NiV2Se6 (C2/m), spin-orbit: if heavy | anisotropic Eliashberg theory in r²SCAN | superconducting transition temperature from anisotropic Eliashberg theory in r2SCAN, including any correction for spin-orbit coupling: 0.8 K
Mg3B4O (R-3m), spin-orbit: if heavy | anisotropic Eliashberg theory in r²SCAN | superconducting transition temperature from anisotropic Eliashberg theory in r2SCAN, including any correction for spin-orbit coupling: 37.4 K
NiSi4P3 (R3m), spin-orbit: if heavy | anisotropic Eliashberg theory in r²SCAN | superconducting transition temperature from anisotropic Eliashberg theory in r2SCAN, including any correction for spin-orbit coupling: 0.0 K
YO (R-3m) | anisotropic Eliashberg theory in r²SCAN | superconducting transition temperature from anisotropic Eliashberg theory in r2SCAN, including any correction for spin-orbit coupling: 0.0 K
scandium monosulfide (P6_3/mmc) | anisotropic Eliashberg theory in r²SCAN | superconducting transition temperature from anisotropic Eliashberg theory in r2SCAN, including any correction for spin-orbit coupling: 1.5 K
rock-salt YS (Fm-3m), spin-orbit: if heavy | anisotropic Eliashberg theory in r²SCAN | superconducting transition temperature from anisotropic Eliashberg theory in r2SCAN, including any correction for spin-orbit coupling: 4.9 K
β-diniobium carbide | anisotropic Eliashberg theory in r²SCAN | superconducting transition temperature from anisotropic Eliashberg theory in r2SCAN, including any correction for spin-orbit coupling: 0.0 K
Ca2Mo2C3 (C2/m), spin-orbit: if heavy | anisotropic Eliashberg theory in r²SCAN | superconducting transition temperature from anisotropic Eliashberg theory in r2SCAN, including any correction for spin-orbit coupling: 0.9 K
Ti2AlC MAX phase | anisotropic Eliashberg theory in r²SCAN | superconducting transition temperature from anisotropic Eliashberg theory in r2SCAN, including any correction for spin-orbit coupling: 0.0 K
Ru5Si3 (Pbam), spin-orbit: if heavy | anisotropic Eliashberg theory in r²SCAN | superconducting transition temperature from anisotropic Eliashberg theory in r2SCAN, including any correction for spin-orbit coupling: 5.4 K
Sc8O7 (R-3m) | anisotropic Eliashberg theory in r²SCAN | superconducting transition temperature from anisotropic Eliashberg theory in r2SCAN, including any correction for spin-orbit coupling: 16.2 K
Mg3B4H2 (P-3m1), spin-orbit: if heavy | anisotropic Eliashberg theory in r²SCAN | superconducting transition temperature from anisotropic Eliashberg theory in r2SCAN, including any correction for spin-orbit coupling: 39.2 K
Ba4O3 (R-3m) | anisotropic Eliashberg theory in r²SCAN | superconducting transition temperature from anisotropic Eliashberg theory in r2SCAN, including any correction for spin-orbit coupling: 0.2 K
lithium monoboride (R-3m), spin-orbit: if heavy | anisotropic Eliashberg theory in r²SCAN | superconducting transition temperature from anisotropic Eliashberg theory in r2SCAN, including any correction for spin-orbit coupling: 19.4 K
NaCl-type zirconium monoarsenide, spin-orbit: if heavy | anisotropic Eliashberg theory in r²SCAN | superconducting transition temperature from anisotropic Eliashberg theory in r2SCAN, including any correction for spin-orbit coupling: 7.9 K
YZr2N3 (I4/mmm), spin-orbit: if heavy | anisotropic Eliashberg theory in r²SCAN | superconducting transition temperature from anisotropic Eliashberg theory in r2SCAN, including any correction for spin-orbit coupling: 13.4 K